Task: estimate the r2SCAN meta-GGA result for C replacing O near the amorphous SiO2/amorphous InGaZnO4 interface (structural model 2) (in the amorphous InGaZnO4, 2.0 Å away from interface 1) (remark: one site in one model; shallow levels aren't counted; includes a wider rearrangement of the stack).
Answer: stable charge state across the a-InGaZnO4 band gap 4 e

Task: estimate the HSE06 hybrid DFT result for Ge on the N site (Ge_N) in β-Si3N4 (charge 0, spin 1/2, on the N site with 3 Si at a mean 1.73 Å, about C3h symmetry, nucleus: Si with 4 N at 1.74 to 1.76 Å, 3.37 Å from the atom with the most spin, mean of 6 alike) (remark: this charge is never the stable one; the isotropic part lacks core polarization).
Answer: eigenvalue of A(²⁹Si) closest to zero 1.89 MHz, intermediate-magnitude principal value of the ²⁹Si hyperfine tensor 2.57 MHz and ²⁹Si HF tensor principal value Aii (largest in magnitude) 2.82 MHz